{"compound": "FeRh3Al4 intermetallic", "space_group": "No. 229", "method": "r2SCAN meta-GGA", "density [g/cm³]": 7.67, "energy above competing phases [meV/atom]": 25, "cohesive energy [eV/atom]": 5.33, "states at Fermi level [per eV per atom]": 0.23}
{"compound": "molybdenum germanide (Mo9Ge)", "space_group": "No. 131", "method": "r2SCAN meta-GGA", "density [g/cm³]": 9.99, "energy above competing phases [meV/atom]": 105, "cohesive energy [eV/atom]": 5.41, "states at Fermi level [per eV per atom]": 0.74}
{"compound": "MgMn2MoO6", "space_group": "Pna21", "method": "r2SCAN+U", "density [g/cm³]": 4.71}
{"compound": "copper zirconium nitride (CuZr2N3)", "space_group": "No. 62", "system": "no spin", "method": "r2SCAN meta-GGA", "density [g/cm³]": 6.64, "cohesive energy [eV/atom]": 6.26}